First-principles data

We ran r2SCAN+rVV10 on a Cl atom (bonded to 3 Pd of the surface) of the adsorbed product of the step TiCl4 → TiCl3* + Cl* on pristine palladium (111) substrate (surface coverage 0.95 nm⁻²) (remark: the product may have lower forms) and found that its adsorbate–surface Cl–Pd bond length is 2.44 Å and its height relative to the topmost heavy atom of the surface before adsorption is 1.8 Å.